{"compound": "sodium lanthanum titanate (NaLaTi₂O₆)", "space_group": "P4/mmm", "method": "GGA-PBEsol", "remark": "doubtful", "electron band mass [m_0]": 0.60}
{"compound": "M'-type yttrium tantalate", "system": "-1.5% biaxial strain in the (100) plane", "method": "DFT-LDA", "electron band mass [m_0]": 1.53}
{"compound": "hafnia (HfO₂)", "space_group": "Pbcn", "system": "at 6 GPa", "method": "GGA-PBE", "electron band mass [m_0]": 1.01}
{"compound": "Li₅InN₂Te", "space_group": "P4/mmm", "method": "rSCAN", "electron band mass [m_0]": 0.24}
{"compound": "CSi2O6", "space_group": "C222", "method": "rSCAN", "electron band mass [m_0]": 0.54}
{"compound": "NaCuO", "space_group": "I4/mmm", "system": "+2% biaxial strain in the (001) plane, other dimensions held", "method": "GGA-PBEsol", "electron band mass [m_0]": 0.59}
{"compound": "Tl₂BrI", "space_group": "P4/mmm", "method": "GGA-PBE", "electron band mass [m_0]": 0.35}
{"compound": "Li2PbMgP2O8", "space_group": "P-3", "system": "+0.8% uniaxial strain along [11-20]", "method": "DFT-LDA", "remark": "doubtful", "electron band mass [m_0]": 0.71}
{"compound": "CdSnO3", "space_group": "C2/m", "system": "+1.2% uniaxial strain along [010]", "method": "GGA-PBE", "electron band mass [m_0]": 0.19}
{"compound": "NaBiS2", "space_group": "I41/amd", "system": "-1% biaxial strain in the (001) plane", "method": "GGA-PBEsol", "electron band mass [m_0]": 0.14}
{"compound": "Zn₂STe", "space_group": "P4̄m2", "system": "-2.25% biaxial strain in the (110) plane, other dimensions held", "method": "GLLB-SC", "electron band mass [m_0]": 0.16}
{"compound": "HfTi₂VO₈", "space_group": "Cm", "method": "GGA-PBE", "remark": "doubtful: the gap is so narrow that the bands may be inverted", "electron band mass [m_0]": 1.59}
{"compound": "InScZnO₄", "space_group": "R3m", "system": "+1.6% biaxial strain in the (11-20) plane", "method": "GGA-PBE", "electron band mass [m_0]": 0.26}
{"compound": "Mg₂ZrGeO₆", "space_group": "R3", "method": "mBJ", "electron band mass [m_0]": 0.91}
{"compound": "Pb₃SSe₂", "space_group": "P3̄m1", "method": "GGA-PBE", "remark": "doubtful: the gap is so narrow that the bands may be inverted", "electron band mass [m_0]": 0.12}
{"compound": "Mg₄HfN₄", "space_group": "P4̄3m", "method": "GGA-PBE", "electron band mass [m_0]": 0.35}
{"compound": "Ga₂PAs", "space_group": "Cm", "system": "-3% biaxial strain in the (100) plane", "method": "r²SCAN", "electron band mass [m_0]": 0.34}
{"compound": "Hf₃SSe₅", "space_group": "R3", "system": "+0.5% biaxial strain in the (0001) plane", "method": "SCAN", "electron band mass [m_0]": 0.52}
{"compound": "cubic cesium lead bromide", "method": "GGA-PBE", "electron band mass [m_0]": 0.22}
{"compound": "MgZnTe₂", "space_group": "P3m1", "system": "+1.2% biaxial strain in the (0001) plane", "method": "GGA-PBEsol", "electron band mass [m_0]": 0.12}
{"compound": "PbSrSn₂O₆", "space_group": "I4̄2m", "method": "r²SCAN", "electron band mass [m_0]": 0.39}
{"compound": "germania (GeO₂)", "space_group": "C222₁", "system": "-1% biaxial strain in the (001) plane", "method": "GGA-PBEsol", "electron band mass [m_0]": 0.48}
{"compound": "Hf2ZrTiO8", "space_group": "I-42m", "system": "-2% uniaxial strain along [110]", "method": "r²SCAN", "remark": "doubtful", "electron band mass [m_0]": 2.47}
{"compound": "Li₃Cl₂F", "space_group": "I4/mmm", "method": "GGA-PBEsol", "electron band mass [m_0]": 0.55}